1. MoOCl2* → MoOCl* + Cl* on Mo(110): optB88-vdW//rev-vdW-DF2 (remark: the same calculation in rev-vdW-DF2 missed its lab check) activation barrier from the adsorbed reactant 0.14 eV
2. surface reaction H2O_ads → OH_ads + H_ads on Ir(111) with 13.6 × 10¹⁴ cm⁻² of preadsorbed F, slab cell with a surface area of 1.03 nm²: rev-vdW-DF2 (remark: this method missed its lab check on clean surfaces' barriers) activation barrier from the adsorbed reactant 1.91 eV, reverse activation barrier from the separately adsorbed products 0.60 eV, energy of the transition state less that on the clean surface, both relative to the gas -0.34 eV
3. BNB* → BN* + B* on Ru(0001): RPBE//rev-vdW-DF2 activation barrier from the adsorbed reactant 1.61 eV
4. AlCl2* → AlCl* + Cl* on Rh(111): rev-vdW-DF2 (remark: this method missed its lab check) activation barrier from the adsorbed reactant 0.17 eV